Computed values

Formula	System	Theory	Remark	Result
near-interface arsenic vacancy in the Al$_{2}$O$_{3}$/Ga-terminated GaAs(001) stack	depth 1.7 Å in GaAs from interface 1, upper cation-terminated GaAs(001)/Al$_{2}$O$_{3}$ interface	HISS	one site in one model; one charge is only metastable; the defect moves or rebonds away from this site; includes a wider rearrangement of the stack; a lower state of another sort isn't counted; the same calculation in HSE06 missed its lab check	thermodynamic charge transition level ε(+2/+1) referenced to the GaAs valence band maximum -0.05 eV
interstitial H near the interface of pseudomorphic Al0.25Ga0.75As on GaAs(001)	7.0 Å into the GaAs from interface 2, bonded to 1 As + 1 Ga at charge +1, bonded to 1 Ga at charge -1	r²SCAN	one site in one model; its depth differs with its charge; the same calculation in HSE06 missed its lab check	thermodynamic charge transition level ε(+1/-1) referenced to the GaAs valence band maximum 0.59 eV
Ga_As near the HfO$_{2}$/GaAs(110) interface	1.1 Å deep in GaAs, measured from interface 1 (upper (110) face of GaAs against HfO$_{2}$), 3 Ga + 1 Hf neighbours	HSE	one site in one model; one charge is only metastable; this method missed its lab check	thermodynamic charge transition level ε(+2/+1) referenced to the GaAs valence band maximum -0.29 eV; conduction band minimum of GaAs minus the (+2/+1) charge transition level 1.54 eV; thermodynamic charge-state transition energy (+2/+1) measured from the valence band top of amorphous HfO$_{2}$ 3.19 eV; depth of the (+2/+1) defect level below the conduction band edge of amorphous HfO$_{2}$ 2.37 eV; thermodynamic charge transition level ε(+1/0) referenced to the GaAs valence band maximum -0.21 eV; conduction band minimum of GaAs minus the (+1/0) charge transition level 1.45 eV